Calculated properties

## aqueous conversion of [Co(NH2OH)3(H2O)3]²⁺ (octahedral, quartet, ligand bound by 1 O on N and 2 amine N, protonated at O on N ×2 and amine N) to [Co(NH2OH)3(H2O)3]²⁺ (octahedral, doublet, ligand bound by 3 amine N, protonated at O on N ×3), ligand, in any protonation state: hydroxylamine
LC-ωPBE-D3(BJ)/SMD//B3LYP-D4 with no outer waters results
remark: not checked against measurements
standard Gibbs free energy change at 25 °C: 24.8 kJ/mol

## the aqueous conversion of [MoO3(HPO4)]²⁻ (tetrahedral, singlet, ligand bound by 1 phosphoryl O, protonated at phosphoryl O) to [MoO2(PO4)(OH)(H2O)]²⁻ (octahedral, singlet, ligand bound by 2 phosphoryl O), balanced by liquid water; ligand, in any protonation state: phosphate
ωB97M-V/SMD//B3LYP-D4 with 12 explicit outer waters and a learned potential's vibrations results
remark: not checked against measurements; unsure by about 10 kJ/mol
standard Gibbs free energy change at 25 °C: 14.0 kJ/mol

## aqueous conversion of [TaO(C6H8N3O2)(OH)2] (distorted octahedral, singlet, ligand bound by 1 amine N, 1 carboxyl O and 1 ring N, protonated at ring N) to [TaO(C6H8N3O2)(OH)2(H2O)] (octahedral, singlet, ligand bound by 1 amine N and 1 carboxyl O, protonated at ring N), balanced by liquid water; ligand, in any protonation state: L-histidinate
r2SCAN-D4/SMD//B3LYP-D4 with no outer waters results
remark: not checked against measurements
standard Gibbs free energy change at 25 °C: 12.5 kJ/mol

## aqueous conversion of [Hg(C3H4N2)2(H2O)2]²⁺ (roughly seesaw, singlet, ligand bound by 2 ring N, protonated at ring N ×2) to [Hg(C3H4N2)2]²⁺ (linear, singlet, ligand bound by 2 ring N, protonated at ring N ×2), balanced by liquid water; ligand, in any protonation state: imidazole
LC-ωPBE-D3(BJ)/SMD//B3LYP-D4 with no outer waters results
remark: not checked against measurements
standard Gibbs free energy change at 25 °C: -9.5 kJ/mol